Simulation summary

[PBEsol] tetragonal Ag1 Mg4 Sc3 (space group P4/mmm): average DOS within approximately ±0.4 eV of the Fermi level = 0.861 states/eV per atom
[rVV10] monoclinic As1 Sb3 Te3 (space group C2/m): average DOS within approximately ±0.4 eV of the Fermi level = 0.181 states/eV per atom
[PBEsol] rhombohedral Al1 B3 P4 (space group R3m), neutral B vacancy (V_B) (site 2 of 3), 32-site supercell: average DOS within approximately ±0.4 eV of the Fermi level = 0.202 states/eV per atom
[r²SCAN] tetragonal Au2 In1 Ni1 (space group P4/mmm): average DOS within approximately ±0.4 eV of the Fermi level = 0.450 states/eV per atom
[SG4] monoclinic Hf1 O8 Ta2 Ti1 (space group Cm), neutral O vacancy (V_O) (site 7 of 8), 36-site supercell (remark: doubtful: the average over energy may be far from the value at the Fermi level itself, and can even change the other way): average DOS within approximately ±0.4 eV of the Fermi level = 0.307 states/eV per atom
[rev-vdW-DF2] tetragonal Ge2 Ir1 La1 Si1 (space group I4mm), neutral Si-on-Ge antisite defect (Si_Ge), 25-site supercell: average DOS within approximately ±0.4 eV of the Fermi level = 0.314 states/eV per atom
[rev-vdW-DF2] Ag5Al7 (space group Cmmm): average DOS within approximately ±0.4 eV of the Fermi level = 0.312 states/eV per atom
[PBEsol] FeIr3Rh12 (space group P4/mmm): average DOS within approximately ±0.4 eV of the Fermi level = 1.219 states/eV per atom, DOS spin polarization near E_F = 3.73 %, VRH shear modulus G = 176.5 GPa, Hill Young's modulus E_H = 442.8 GPa, C11 = 478.6 GPa, C12 = 218.4 GPa
[SOGGA11] rhombohedral Ca5 S8 Y3 (space group R-3m): average DOS within approximately ±0.4 eV of the Fermi level = 0.265 states/eV per atom
[r²SCAN] orthorhombic Ag2 Al2 Y1 (space group Fmmm): average DOS within approximately ±0.4 eV of the Fermi level = 0.454 states/eV per atom
[r²SCAN] orthorhombic Mo1 S8 Ta2 Zr1 (space group Pmm2), neutral Ta vacancy (V_Ta) (site 2 of 2), 24-site supercell (remark: doubtful: the cell, or its vacuum, may be too small for this result): average DOS within approximately ±0.4 eV of the Fermi level = 0.299 states/eV per atom, DOS spin polarization near E_F = 25.04 %, cell spin magnetic moment = 2.997 μB, highest spin magnetic moment among all atomic sites = 0.504 μB
[HISS] Y3Fe7Si2 (space group C2/m): average DOS within approximately ±0.4 eV of the Fermi level = 0.313 states/eV per atom, DOS spin polarization near E_F = -11.85 %, highest spin magnetic moment among all atomic sites = 3.039 μB
[r2SCAN+SOC] monoclinic S3 Se1 Sn4 Te4 (space group Cm), neutral Se vacancy (V_Se), 48-site supercell: average DOS within approximately ±0.4 eV of the Fermi level = 0.253 states/eV per atom
[HSE06] hexagonal Co12 Hf2 P7 (space group P-6), neutral P vacancy (V_P) (site 1 of 3), 42-site supercell: average DOS within approximately ±0.4 eV of the Fermi level = 0.169 states/eV per atom, DOS spin polarization near E_F = 48.49 %, cell spin magnetic moment = 25.28 μB, highest spin magnetic moment among all atomic sites = 1.758 μB
[HSE06] hexagonal ZrPt3, substitutional Y on the Zr site (Y_Zr) (site 2 of 2), substituted fraction x = 1/8: average DOS within approximately ±0.4 eV of the Fermi level = 0.226 states/eV per atom
[r²SCAN] rhombohedral Ge2 Ir1 Ni1 Si2 (space group R-3m), neutral Si-on-Ir antisite defect (Si_Ir), 24-site supercell: average DOS within approximately ±0.4 eV of the Fermi level = 0.307 states/eV per atom
[HSE06] trigonal C2 Mo1 Ta2 V1 (space group P3m1): average DOS within approximately ±0.4 eV of the Fermi level = 0.334 states/eV per atom
[r2SCAN+SOC] trigonal C8 Mo1 Si3 Ta4 (space group P3m1), neutral C vacancy (V_C) (site 4 of 8), 48-site supercell: average DOS within approximately ±0.4 eV of the Fermi level = 0.384 states/eV per atom
[HISS] TaSn4Se10 (space group P-3m1), neutral Se vacancy (site 5 of 5), 45-atom cell (remark: doubtful: the cells may differ in a second way, such as a distortion that only some of them made, so their differences needn't come from the stated change): average DOS within approximately ±0.4 eV of the Fermi level = 0.073 states/eV per atom
[PBEsol] tetragonal Ge2 Nb1 Ru3 (space group P4/mmm), neutral Ge vacancy (V_Ge), 24-site supercell: average DOS within approximately ±0.4 eV of the Fermi level = 0.633 states/eV per atom
[HSE06] tetragonal Ba2 Bi5 Ge1 (space group I4mm), neutral Ge vacancy (V_Ge), 32-site supercell (remark: doubtful: the cells may differ in a second way, such as a distortion that only some of them made, so their differences needn't come from the stated change): average DOS within approximately ±0.4 eV of the Fermi level = 0.421 states/eV per atom
[r2SCAN-L] RuNiAl2 (space group P4/mmm): average DOS within approximately ±0.4 eV of the Fermi level = 0.271 states/eV per atom
[GFN1-xTB (tight binding)] Si2C (space group P2/m) (remark: doubtful: it relaxed to a cell whose proportions differ from the given one's by over 8%): average DOS within approximately ±0.4 eV of the Fermi level = 0.089 states/eV per atom
[HLE17] monoclinic Al2 Co3 Nb4 Ru1 (space group C2): average DOS within approximately ±0.4 eV of the Fermi level = 1.002 states/eV per atom